{"compound": "Ba1 O6 Sc1 Sr1 Ti1", "space_group": "F-43m, #216", "method": "SevenNet-l3i5 (machine-learned potential)", "ΔH_f [eV atom⁻¹]": -2.97}
{"compound": "Sr2Ir", "space_group": "Fm-3m", "method": "HSE12s+SOC", "average DOS within approximately ±0.2 eV of the Fermi level [states/eV per atom]": 0.864, "⟨v_F⟩ [10⁵ m/s]": 3.738}
{"compound": "Mg1 Na2 S4 Ti1", "space_group": "I-42m, #121", "method": "PBEsol", "atomic volume [Å³/atom]": 20.3}
{"compound": "Ir2 P2 Sr1", "space_group": "I4/mmm, #139", "system": "uniaxial [110] strain of +3%", "method": "SG4", "average DOS within approximately ±0.2 eV of the Fermi level [states/eV per atom]": 0.400, "E_strained − E_unstrained [meV/atom]": 13.28, "tension-positive uniaxial stress [GPa]": 7.485}
{"compound": "Nb2 Ta5", "space_group": "I4/mmm, #139", "method": "vdW-DF", "average DOS within approximately ±0.2 eV of the Fermi level [states/eV per atom]": 1.390}
{"compound": "Co2 Cu3 Ni6 Ru4", "space_group": "C2/m, #12", "system": "under uniaxial strain of -2.25% in the [010] direction, other dimensions fixed", "method": "N12", "magnetic moment per atom [Bohr magnetons per atom]": 0.10}
{"compound": "CsRbNaYCl6", "space_group": "F-43m", "system": "-0.8% biaxial strain in the (001) plane", "method": "PBEsol", "electron effective mass [m₀]": 1.34}
{"compound": "ordered Cd0.4Hg0.6S0.4Se0.6", "space_group": "Cm, #8", "system": "-3.6% biaxial (100) strain at constant perpendicular cell length", "method": "N12", "E_strained − E_unstrained [meV/atom]": 29.32, "half-trace of the in-plane stress tensor (compression negative) [GPa]": -4.814}